DFT results

crystal  system  method  remark  non-dissociative adsorption energy (negative if bound) [eV]
amorphous MoO3 with 4.1 OH per nm² (a model of molybdenum's native oxide)  tricarbonyl(cycloheptatriene)molybdenum adsorbed, 1.46 nm² cell  rev-vdW-DF2//r2SCAN+rVV10  not checked against measurements; an electron probably moves on adsorption; one patch of a glass that a learned potential made  -1.00
amorphous HfO₂ surface with an OH density of 6.7 nm⁻²  (cyclopentadienyl)tris(dimethylamido)hafnium adsorbed on a full inhibitor layer of isopropanol (bound by iPrOH + OH* → C3H7O* + H2O; 5.0 per nm²), supercell area of 1.19 nm²  r2SCAN+rVV10  not checked against measurements; one patch of a glass that a learned potential made  -0.77
clean TiN(100)  tricarbonyl(trimethylenemethane)ruthenium adsorbed on a full inhibitor layer of pivalic acid (bound by tBuCOOH → C5H9O2* + ½ H2; 3.9 per nm²), supercell area of 1.78 nm²  rev-vdW-DF2//r2SCAN+rVV10  not checked against measurements; its electronic state is in doubt; the reference layer relaxed to a lower form  -0.31
amorphous Si3N4 with 4.3 NH2 and 4.3 NH per nm²  MoO2Cl2 adsorbed on a full inhibitor layer of HCOOH (bound by HCOOH + NH2* → CHO2* + NH3; 4.3 per nm²), 1.16 nm² cell  HSE06-D3(BJ)//r2SCAN+rVV10  not checked against measurements; one patch of a glass that a learned potential made; the slab has a lower form  -1.09
Ru (0001), bare  tetrakis(tert-butoxo)hafnium adsorbed on a full inhibitor layer of bis(dimethylamino)dimethylsilane (bound by SiMe2(NMe2)2 → SiC6H17N2* + ½ H2; 1.9 per nm²), supercell area of 1.57 nm²  r2SCAN+rVV10  not checked against measurements  -0.94
Cu₂O(100) surface bearing 5.6 bridging OH groups per nm², representing the native oxide of copper  dicarbonyl(cyclopentadienyl)(ethyl)ruthenium adsorbed, supercell area of 1.43 nm²  HSE06-D3(BJ)//r2SCAN+rVV10  not checked against measurements  -0.93
methylated amorphous SiO2 (a model of SiOCH), with 2.8 Si-CH3 and 1.4 OH per nm²  H2 adsorbed on a full inhibitor layer of butyl(dimethylamino)dimethylsilane (bound by SiMe2(nBu)(NMe2) + H* → SiC6H15* + C2H7N; 0.7 per nm²), 1.45 nm² cell  ωB97M-V//r2SCAN+rVV10  r2SCAN+rVV10 missed its lab check on layers' densities and losses; one patch of a glass that a learned potential made; the slab may have a lower form  -0.04
amorphous Si2N2O with 1.7 NH2, 3.4 OH and 3.4 NH per nm²  tetrakis(dimethylamido)hafnium adsorbed, 1.18 nm² cell  r2SCAN+rVV10  not checked against measurements; crowded by its periodic images; one patch of a glass that a learned potential made; the adsorbed molecule has a nearly broken bond; the slab has a lower form  -1.54